Simulation summary

formula & symmetry & system & method & remark & result \\
\hline
tantalum silicide (Ta2Si) & I4/mcm, No. 140 & C_i & DFT-r2SCAN & not checked against measurements & formation energy relative to that of C's most stable site (extreme Ta-rich limit, where a native defect costs no energy) 2.80 eV; formation energy relative to that of C's most stable site (extreme Si-rich limit, where a native defect costs no energy) 0.00 eV; formation energy relative to that of C's most stable site (chemical potentials midway between their two extremes) 0.69 eV \\
zinc-blende GaAs & - & W_i, most stable geometry for each charge state & DFT-r2SCAN & - & isotropic principal value of the elastic dipole (positive if it expands the crystal) (charge 0) 3.6 eV \\
t-HfO2 (101) slab in vacuum (P42/nmc, 5 cation layers) & - & each surface loses 4 O per 45 Å² cell and gains 2 F per O lost, hkl referred to a 3.6 × 3.6 × 5.2 Å cell & LDA on r²SCAN+rVV10 geometries & not checked against measurements & energy of the crystal that it was cut from relative to the bulk monoclinic (P21/c) phase 114.6 meV per cation \\
clean W(110) surface & - & bis(acetylacetonato)dioxomolybdenum adsorbed on a full inhibitor layer of aniline (bound by aniline → C6H6N* + ½ H2; 2.0 per nm²), less one molecule per cell,, cell footprint 1.48 nm², gas pressure set to 10 Pa & transition-state theory on r²SCAN+rVV10 & not checked against measurements; with estimated vibrations & log10 of the equilibrium fractional coverage by the intact molecule, ignoring reactions (250 °C) 0.0 \\